{"formula": "Ge3F8", "sg": "P2_1/c", "case": "holes", "xc": "HSE06 with spin–orbit coupling", "Seebeck coefficient at 900 K and a carrier concentration of 1e+18 cm⁻³ [μV K⁻¹]": 784, "Seebeck coefficient at 900 K and a carrier concentration of 1e+19 cm⁻³ [μV K⁻¹]": 586, "Seebeck coefficient at 900 K and a carrier concentration of 1e+20 cm⁻³ [μV K⁻¹]": 388, "Seebeck coefficient at 900 K and a carrier concentration of 1e+21 cm⁻³ [μV K⁻¹]": 194}
{"formula": "Na2Mg(SeO4)2·2H2O", "sg": "P-1", "case": "conduction-band electrons", "xc": "HSE06 with spin–orbit coupling", "Seebeck coefficient at 900 K and a carrier concentration of 1e+18 cm⁻³ [μV K⁻¹]": -554, "Seebeck coefficient at 900 K and a carrier concentration of 1e+19 cm⁻³ [μV K⁻¹]": -357, "Seebeck coefficient at 900 K and a carrier concentration of 1e+20 cm⁻³ [μV K⁻¹]": -172}
{"formula": "Tl2WO4 (thallium tungstate)", "sg": "P-3m1", "case": "holes", "xc": "r2SCAN with spin–orbit coupling", "Seebeck coefficient at 900 K and a carrier concentration of 1e+18 cm⁻³ [μV K⁻¹]": 763, "Seebeck coefficient at 900 K and a carrier concentration of 1e+19 cm⁻³ [μV K⁻¹]": 565, "Seebeck coefficient at 900 K and a carrier concentration of 1e+20 cm⁻³ [μV K⁻¹]": 366, "Seebeck coefficient at 900 K and a carrier concentration of 1e+21 cm⁻³ [μV K⁻¹]": 162}
{"formula": "InAlO3", "sg": "P63/mmc", "case": "holes", "xc": "HSE06 with spin–orbit coupling", "Seebeck coefficient at 900 K and a carrier concentration of 1e+18 cm⁻³ [μV K⁻¹]": 865, "Seebeck coefficient at 900 K and a carrier concentration of 1e+19 cm⁻³ [μV K⁻¹]": 666, "Seebeck coefficient at 900 K and a carrier concentration of 1e+20 cm⁻³ [μV K⁻¹]": 468, "Seebeck coefficient at 900 K and a carrier concentration of 1e+21 cm⁻³ [μV K⁻¹]": 273}